Simulation summary

## C5H11NO2 [P2_1/c, #14]
r2SCAN+D3(BJ) results
remark: doubtful
hole effective mass mh* harmonically averaged over directions: 5.039 m0

## ScMnC2 [P4/nmm]
HSE06 results
density of electronic states g(E) within roughly 0.2 eV on either side of the Fermi level: 0.299 states/eV per atom
spin polarisation near the Fermi level: -27.01 %
maximum spin magnetic moment on a single atom: 3.388 μB

## BSe [R-3m, #166]
HSE03 results
computed minimum vertical band gap: 3.805 eV
hole effective mass mh* harmonically averaged over directions: 0.596 m0

## MgCdZn2S4 [R3m], -1.5% biaxial strain in the (0001) plane
LDA results
conduction-band effective mass: 0.17 m0

## Mn4N [Pm-3m]
LDA results
computed band gap: 0.00 eV

## BaAgSb [P-6m2]
HSEsol results
computed minimum vertical band gap: 0.851 eV

## I6KSc2 [P-31m, #162]
LDA results
computed band gap: 0.00 eV

## Li3NpS4 [Fmmm, #69]
LDA results
magnetic moment per atom: 0.25 μ_B/atom

## AlCaIn2Mn [P4/mmm, #123], constrained to the BaMnAlIn2 lattice
PBEsol results
remark: doubtful: the run may have ended in a false, metastable or unconverged electronic or spin state
spin polarisation near the Fermi level: 19.07 %

## Ac2O3 [P-3m1, #164], (0001) in-plane biaxial strain of -1%
mBJ+SOC results
computed minimum vertical band gap: 5.110 eV

## Cu2Nb [Immm, #71]
WC results
density of electronic states g(E) within roughly 0.2 eV on either side of the Fermi level: 0.492 states/eV per atom
mean carrier speed at the Fermi energy: 4.034 10⁵ m/s

## Pd6SbSc [P4/mmm, #123], (100) in-plane biaxial strain of -1.2%
PBEsol results
density of electronic states g(E) within roughly 0.2 eV on either side of the Fermi level: 0.310 states/eV per atom
energy difference ΔE with respect to the unstrained lattice: 4.365 meV/atom
direction-averaged in-plane stress σip (positive for tension): -3.692 GPa

## In4IrSc5 [P4/mmm, #123], (001) in-plane biaxial strain of -0.5%
SCAN+rVV10 results
density of electronic states g(E) within roughly 0.2 eV on either side of the Fermi level: 0.804 states/eV per atom

## HgKRbTe [F-43m, #216]
LDA results
lowest Γ-point phonon frequency excluding acoustic modes (imaginary reported as negative): 39.34 1/cm

## Ga3Nb2 [Cmcm, #63]
PBEsol results
atomic volume: 16.0 Å3/atom

## Ag4LaO4Y3 [I4mm, #107], (100) in-plane biaxial strain of -1%
AM05 results
density of electronic states g(E) within roughly 0.4 eV on either side of the Fermi level: 0.233 states/eV per atom